PBE+D3(BJ) run on rhombohedral ordered CdS0.8Te0.2 (space group R3m) (remark: doubtful: it includes the strain energy of another functional's geometry) finished: formation enthalpy = -0.58 eV atom⁻¹
PET-OMAD-S (machine-learned potential) run on hexagonal Ti4ZnSnN2 (space group P-6m2), -1% biaxial strain in the (0001) plane finished: atomic volume = 13.1 Å^3/atom
GGA-PBE run on CoRu3 (space group R-3m) (remark: doubtful) finished: mass density = 11.50 g/cm^3, average nearest-neighbor distance ⟨dNN⟩ = 2.601 Å, unit cell dimension a = 2.658 Å, c = 25.65 Å, mean distance between the ruthenium site and the 12 closest atoms = 2.653 Å
DFT-LDA run on W2TaS5Se, isolated sheet finished: density of electronic states g(E) within roughly 0.2 eV on either side of the Fermi level = 0.339 states/eV per atom
SevenNet-l3i5 (machine-learned potential) run on orthorhombic ordered PbZr0.5Ti0.5O3 (space group Amm2) finished: min. optical phonon freq. at Γ (imag. as negative) = 21.43 1/cm
PET-OMAD-S+D3(BJ) (machine-learned potential) run on AlGa3B4N4Sb4 (space group P-6m2) finished: min. optical phonon freq. at Γ (imag. as negative) = -282.4 1/cm
HSE06@PBE run on beta-Si3N4 (space group P63/m), +1% biaxial strain in the (0001) plane finished: calculated smallest direct gap = 6.103 eV; vs observed: unstrained Si3N4 (c (cubic), Fd-3m): band gap 4.8 eV
PW91 run on ZrW2 (space group Fd-3m), -2.4% biaxial strain in the (001) plane finished: density of electronic states g(E) within roughly 0.2 eV on either side of the Fermi level = 0.474 states/eV per atom, strain energy = 22.13 meV per atom, average in-plane stress (σxx + σyy)/2 (tensile > 0) = -8.036 GPa